formula & space group & case & method & remark & result \\
\hline
a free-standing (111) film of 6 cation layers cut from polar orthorhombic (Pca21) HfO2 & - & polar axis c, with 1 × (OH⁻ added on the positive face and H⁺ added on the negative face), doped with 1 La for Hf and 1 interstitial H per 45 Å² cell, dopants in the middle layers & LDA on r2SCAN+rVV10 geometries & not checked against measurements & dopant formation energy with H$_2$O and hexagonal La$_2$O$_3$ as sources and monoclinic HfO$_2$ as sink 0.187 eV per La \\
(101)-oriented alpha-cristobalite SiO$_2$ with 4.9 Q3 Si-OH surface sites per nm² & - & loss peak (mostly the antisymmetric Si-O stretch of O bonded to two Si) in the infrared difference spectrum (after less before, reacting groups only, field normal to the surface, 20 cm-1 line width) of the step O-SiMe3* + Si2Cl6 → O-Si(SiCl3)Cl2* + SiMe3Cl (earlier: SiMe3(NMe2) binds at O-H and loses NMe2 as HNMe2; SiCl3 = trichlorosilyl), simulation cell of 1.6 nm² & r2SCAN+rVV10 & such values missed their lab check in r2SCAN+rVV10; the product may have lower forms & harmonic wavenumber 1085 cm-1 \\
IrSi & Pnma & vacancy-mediated migration of tungsten, Ir-site species + V_Ir pair, cell setting with b < a < c & PBEsol on r2SCAN geometries & - & W magnetic moment at the saddle point 0.22 μ_B \\
α-Al$_2$O$_3$ & - & mercury dopant on an aluminum site (HgAl), charge +1, spin 1, about C3 symmetry, nucleus: O with 3 Al at 1.84 to 1.97 Å and 1 Hg at 2.06 Å, 2.06 Å from the atom with the most spin, mean of 3 alike & PBEsol on HSE06 geometries & - & ¹⁷O A$_{iso}$ -13.7 MHz; electron–nuclear dipolar coupling constant T for ¹⁷O (A∥ = A$_{iso}$ + 2T) -17.2 MHz; ¹⁷O NQCC -5.33 MHz; Voronoi spin population of the atom 0.199 electrons \\
Si$_{0.5}$Ge$_{0.5}$(100)(2×1) with one Cl per dimer atom & - & etch step Cl2(g) → 2 Cl (together on the site's own Si), with the surface's Ge-Si (the named bond) and Si-Cl parted, and Ge-Cl formed (the first reaction of Cl2 near the Si-Ge back bond of (*Ge)(*Si)SiCl2; once the site has reacted with 1 Cl2), cell area 1.22 nm² & RPBE//r2SCAN+rVV10 & not checked against measurements; includes the strain of a crowded layer; one random arrangement of the alloy & ΔE$_{ads}$ before reaction (negative if bound) 0.14 eV; reaction energy with the separated reactants as the zero of energy -0.64 eV \\
homogeneous gas-phase protolytic reaction between SiHBr$_3$ and H$_2$ producing SiH$_2$Br$_2$ and HBr & - & - & PW6B95-D3(BJ)//ωB97X-D3(BJ) & the same calculation in ωB97M-V missed its lab check on activation energies & enthalpy barrier at 298 K with respect to the free reactants on the singlet potential energy surface 217.9 kJ mol⁻¹ \\
diamond cubic Si & - & substitutional gold dopant adjacent to vanadium at an interstitial site, charge 0, spin 1, about C3v symmetry, nucleus: Si with 4 Si at 2.32 to 2.42 Å and 1 V at 2.51 Å, 2.51 Å from the atom with the most spin, mean of 3 alike & DD-PBE0 on HSE06 geometries & - & Voronoi spin population of the atom 0.043 electrons \\
C & Fd$\bar{3}$m & substitutional beryllium dopant adjacent to a substitutional silicon dopant (BeC–SiC), charge 0, atom: C with 3 C at 1.52 to 1.54 Å and 1 Si at 1.80 Å, 1.8 Å from the defect & r2SCAN ΔSCF & such values missed their lab check; one k-point can split like atoms by about 0.3 eV & C 1s XPS chemical shift relative to the defect-free host -1.37 eV; C 1s BE shift due to initial-state effects, relative to the perfect lattice -1.36 eV; final-state relaxation contribution to the C 1s BE shift from the perfect-lattice value -0.01 eV \\
the 180° domain wall on (100) in polar orthorhombic (Pca21) HfO2 & - & with the tetragonal pattern kept and the polar layers shifted by half a cell, strained across the polar axis by -1.5% along a and 0% along b & r2SCAN & not checked against measurements; the saddle didn't converge & barrier for rigid one-step wall motion, O staying in its cation tetrahedron 9.7 mJ/m² \\
amorphous In-Zn oxide (In:Zn = 1:2) & - & Zn atom (bonded to 5 O; 2.69 Å from the defect) at interstitial H (charge -1; as H on metal; nearest metals Zn at 1.7 Å, Zn at 1.7 Å, Zn at 2.6 Å, Zn at 2.7 Å and Zn at 2.9 Å) & r2SCAN & not checked against measurements; a learned potential made the glass; usually not the lowest form at this charge; includes a lasting rearrangement of the glass; without the cell's charged background, about 0.2 eV higher per unit of positive charge; with the core hole its sign may differ & initial-state ΔBE(Zn 1s) vs. the Zn mean in the defect-free film -0.07 eV; initial-state zinc 1s core-electron binding energy minus that of the same atom without the defect -0.15 eV \\
bare Ru(0001) & - & band of the C-H stretch of CH3 bonded to N (the 3rd highest in wavenumber of 3 such; one mode per cell) at the reacting site after the step SiMe3* → SiMe2* + Me* (earlier: SiMe3(NMe2) dissociates at its bond to NMe2), 1.0 nm² cell & rev-vdW-DF2 & such values missed their lab check in r2SCAN+rVV10; the product may have lower forms & harmonic wavenumber 2703 cm-1 \\
Ta$_3$N$_5$ (amorphous) & - & reaction Ta-N + HBr → Ta-Br + H-N of one molecule with one Ta-N bond, scission of a representative 2.18 Å bond, with 6 N around the attacked tantalum and 3 Ta around the leaving nitrogen, whose other bonds lie 92° and 95° from it & r2SCAN+rVV10 & this method missed its lab check on reaction energies; a learned potential made the glass; other bonds change too; the search is unsure in glasses with a metal; the molecule falls apart with no barrier; the attacked bond doesn't fully break; the energy may include a settling of the glass & ΔE$_{rxn}$ (vs. free molecule + empty glass, negative = favourable) 2.13 eV \\
Co at the Σ3 (112)[1-10] symmetric tilt grain boundary in fcc Cu & - & substituting for Cu, 1.6 solute atoms per nm² & LDA & the solute's site lies off the boundary plane & μ(Co solute) 1.13 μ_B \\
amorphous 1:4:1 indium-gallium-zinc oxide & - & Ga atom (neighbours O at 1.87, 1.89, 1.98 and 2.30 Å; nearest metal Ga at 3.13 Å; 1.72 Å from the defect) with the most spin in its sphere at an O vacancy (charge +1; the missing O was bonded to 2 Ga and 1 Zn; nearest metals Ga at 1.7 Å, Ga at 2.5 Å, Zn at 2.6 Å, Ga at 2.9 Å and Ga at 3.5 Å) & r2SCAN & a learned potential made the glass; it may ionize in a larger cell; this form is never the stable one in HSE06 & s-like net spin within the atom's PAW radius 0.169 electrons; p-orbital spin population in the atom's PAW sphere 0.102 electrons; l = 2 spin population in the atom's PAW augmentation sphere 0.000 electrons \\
clean (111) surface of platinum & - & surface Pt atom (bonded to 9 Pt, and to O of the adsorbate; level with the adsorbate-free surface's top heavy atom; one of 2 alike) beside the adsorbed product of the step OMe* → H2C=O* + H* (earlier: OMe is adsorbed alone), adsorbate coverage of 0.94 per nm² & PBEsol ΔSCF on r2SCAN+rVV10 geometries & the program warned about the relaxation's electronic state; the product may have lower forms & BE(Pt 4f7/2) relative to the Fermi edge with single-line experimental calibration 71.04 eV; ΔE$_B$(Pt 4f7/2) relative to the substrate line -0.02 eV \\
nitrogen vacancy (V_N) in the vicinity of the SiO$_2$/GaN(1$\bar{1}$00) interface & - & 0.5 Å from interface 1 on the GaN side, at a site with 3 Ga and 1 Si nearest neighbours & r2SCAN & one site in one model; shallow levels aren't counted; the defect moves or rebonds away from this site; includes a wider rearrangement of the stack; the carrier is trapped on other atoms nearby & lowest-energy charge state with the Fermi level at the GaN valence band edge 3 e; thermodynamically stable charge state at E$_F$ = E$_{CBM}$ in GaN 0.00 e \\
gas-phase dissociation MnCp(CO)(OH2) → MnCp(CO) + H2O & - & - & r2SCAN-D4//ωB97X-D3(BJ) & not checked against measurements; a ground state's spin is unsure & 0 K bond dissociation energy 0.21 eV \\
reaction Cu(hfac)2(g) + 4 [AlH(CH3)2]2(g) → CuAl2(s) + 2 AlH2(hfac)(g) + 4 Al(CH3)3(g) + 4 CH4(g) & - & hfac: hexafluoroacetylacetonate & r2SCAN+rVV10//rev-vdW-DF2 & this method missed its lab check, putting depositions too far uphill & ΔE$_{elec}$ of reaction -3.18 eV; thermodynamic driving force as ΔG of reaction at 200 °C, each gas at 1 bar -6.43 eV; thermodynamic driving force as ΔG of reaction at 300 °C, each gas at 1 bar -7.11 eV; thermodynamic driving force as ΔG of reaction at 400 °C, each gas at 1 bar -7.77 eV \\
amorphous Si3N4 with 4.3 NH2 and 4.3 NH per nm² & - & etch step (*N)2SiF2 + HF(g) + HF(g) → (*N)SiF3 + *NH + HF(g) (HF breaking the Si-N back bond, with a second HF as the proton's relay; once the site has reacted with 1 HF), at the Si that starts bonded to F at 1.59, F at 1.61, N at 1.73 and N at 1.75 Å, whose 1.73 Å bond breaks, 1.16 nm² cell & HSE06-D3(BJ)//r2SCAN+rVV10 & not checked against measurements; its edge-sharing tetrahedra may be unusually reactive; one patch of a glass that a learned potential made; one site of one small amorphous model; the surface is metastable, as it has a lower form & reaction energy from separated reactants to separated products -0.10 eV; ΔE (separated reactants → adsorbed products) -0.83 eV \\
W at the Σ = 9 (221)[1$\bar{1}$0] symmetric tilt grain boundary in bcc Mo & - & substitutional at Mo site, 3.36 solute atoms/nm² & PBEsol + Landauer transport & the same calculation in r2SCAN missed its lab check on pure metals' clean boundaries; the solute hardly binds there; the solute's site lies off the boundary plane; may not be converged & ΔRA relative to the clean boundary 0.001 fΩ m²; Sharvin-corrected specific resistance 0.846 fΩ m²; 1 − T̄ (T̄ = mean electron transmission probability) 51.2 %; Landauer conductance divided by cross-sectional area 0.6044 ×10¹⁵ S/m² \\
freestanding 1L h-BN & - & recoil ejection of N from the surface, outermost N held by 3 N-B bonds to the surface, knocked at 50° to the outward normal with a random open azimuth, 21.58 eV recoil, single trajectory, 4.06 nm² slab cell, 0 K & r2SCAN molecular dynamics & - & N height change z(49.57 fs) − z(0) 3.55 Å \\
oxygen vacancy with an added nitrogen atom near the interface of amorphous Al$_2$O$_3$ deposited on monolayer MoS$_2$ & - & 1.5 angstroms inside the Al$_2$O$_3$ (amorphous) from interface 1 & r2SCAN+rVV10 & one site in one model; includes a wider rearrangement of the stack; a lower structure may be missing; not checked against measurements & binding energy (positive if bound) relative to a free N atom, Fermi level at mid-gap of monolayer MoS$_2$ 2.62 eV; N binding energy vs. the free atom, positive when bound, E$_F$ at the 1L-MoS$_2$ CBM 4.51 eV \\
Ge(100)-(2×1) passivated with one Cl per dimer atom, in which 0.8 Cl/nm² have been swapped for F & - & cell area 1.28 nm² & HSE06//r2SCAN+rVV10 & r2SCAN+rVV10 missed its lab check on level shifts & vacuum potential energy step change from the unmodified surface, relative to the deep-slab potential 0.07 eV \\
defect complex of C_O and H near the interface of amorphous Al$_2$O$_3$ on amorphous In$_3$GaZn$_2$O$_8$ & - & 2.3 angstroms inside the In$_3$GaZn$_2$O$_8$ (amorphous) from interface 1 & r2SCAN & one site in one model; a nearby site is lower; a lower state of another sort isn't counted; includes a wider rearrangement of the stack; its depth differs with its charge; not checked against measurements & binding energy E$_b$ referenced to an isolated H atom, positive for a bound state, with the defect charge unchanged at +4 1.56 eV \\
loss of one H atom from adsorbed BH$_3$ to the Ir(211) surface, leaving BH$_2$* and H*, at a fluorine precoverage of 14.6 atoms per nm² & - & A = 1.09 nm² & rev-vdW-DF2 & this method missed its lab check on clean surfaces' barriers; the layer has a lower arrangement that the search missed; the barrier may be far too high, as the path may not begin at the reactant's lowest pose; the saddle has no imaginary mode on a rigid slab; the layer rearranges into a higher form than its reference, and a lower one may exist; any barrier to entering the layer is left out; the saddle is mainly another motion than the bond's breaking & energy of the activated complex relative to the reactant in the gas phase -1.44 eV \\
reaction CO* → C* + O* on Al/Co-terminated CoAl(110) precovered with 6.6 CO per nm² & - & A = 0.91 nm² & rev-vdW-DF2 & this method missed its lab check on clean surfaces' barriers; the layer rearranges into a higher form than its reference, and a lower one may exist; any barrier to entering the layer is left out & energy of the activated complex relative to the reactant in the gas phase 0.04 eV \\
ferroelectric o-phase (Pca21) HfO$_2$ (001) layer between two grounded Ti-terminated TiN (111) contacts & - & 8 cation planes thick, rock-salt TiN strained to fit the film, abrupt single-domain model, polarization counted from cubic fluorite, with 1/2 O added for each outermost cation at its top interface, polarized away from the top interface & spin-polarized r2SCAN+rVV10 on geometries relaxed without spin & not checked against measurements; includes any change in the interface's reconstruction & ΔE vs. stoichiometric interface (ref. O$_2$, 0 K, no correction) -5.80 eV per O added \\
2H-WSe$_2$ & P6$_3$/mmc & molybdenum dopant on a tungsten site adjacent to a phosphorus dopant on a selenium site (MoW–PSe), 2H polytype, at the measured lattice, charge -1, atom: Mo with 1 P at 2.44 Å and 5 Se at 2.52 to 2.53 Å, part of the defect & PBEsol ΔSCF on r2SCAN geometries & such values missed their lab check, which had only other elements & Mo 3d core-level shift with respect to Mo_W in the 0 charge state -0.56 eV \\
monoclinic ZrO$_2$ & P2$_1$/c & carbon at an interstitial site (C$_{\mathrm{i}}$), spin magnetic moments of 1 and 0 μB in charge states -1 and -2, respectively, metastable in charge state -2 & DD-r2SCAN & one charge is never the lowest (negative U) & ΔQ in the one-dimensional configuration coordinate diagram (-1/-2) 2.20 amu^½ Å; maximum atomic displacement between charge states -1 and -2 0.15 Å \\
Si on Hf's site near the interface of amorphous HfO2 on amorphous SiO2 & - & 0.3 Å into the amorphous HfO2 from interface 2, at a site bonded to 7 O & HSE06 & one site in one model; a metastable level; involves a charge at which the stack's own anions bond to each other; not converged with the cell's size; this method missed its lab check; includes rebonding & ΔQ = (Σ m$_i$ ΔR_i²)^½ between charge states +2 and +1 18.1 amu^½ Å \\
MgZnO$_2$ (space group 26, Pmc2₁) with an Ce concentration of 6.6×10²⁰ cm⁻³ on Mg sites (3.12% of them) & - & ordered alloy, periodically repeated neutral dopants, lattice constants fixed at the undoped r2SCAN values, no SOC & LAK on r2SCAN geometries & not checked against measurements & E$_F$ − E$_{CBM}$ of the pure host at equal electron concentration with a homogeneous compensating background charge 0.741 eV \\
gas-phase protolysis TaH3Cp2 + HI → TaH2Cp2I + H2 & - & - & transition-state theory with Eckart tunneling on ωB97M-V//ωB97X-D3(BJ) & this method missed its lab check on rates & log10(k$_∞$/k$_{coll}$) at 100 °C -9.8; log10(k$_∞$/k$_{coll}$) at 200 °C -8.4; log10(k$_∞$/k$_{coll}$) at 300 °C -7.4; log10(k$_∞$/k$_{coll}$) at 400 °C -6.7 \\